Crystal & Symmetry & Theory & Result \\
\hline
La$_4$N$_5$Zr & I4 & r2SCAN & electrons per atom (filled shells, N 2p) 4.0; band centre from the Fermi level (filled shells, N 2p) -2.91 eV \\
BaCaPBr & R3m & r²SCAN+rVV10 & energy above hull 31 meV/atom; cohesive energy 4.17 eV/atom; density 3.79 g/cm³ \\
AlAu$_4$Cu$_2$Y & R$\bar{3}$m & r2SCAN & mean Bader charge (Y) 1.88 e; mean Bader charge (Cu) 0.23 e; mean Bader charge (Au) -1.07 e; mean Bader charge (Al) 1.95 e \\
F$_{12}$NiRb$_2$Rh$_3$ & R$\bar{3}$m & r²SCAN+U & net magnetic moment 0.06 μB per atom \\